crystal; functional; remark; energy barrier for the surface reaction from the adsorbed initial state [eV]
cyclo[C(CHCH2)CCHCHCH]* + * → cyclo[C(CHCH2)CCCHCH]* + H* over Ru(10-15); optB88-vdW//rev-vdW-DF2; the same calculation in rev-vdW-DF2 missed its lab check; 0.73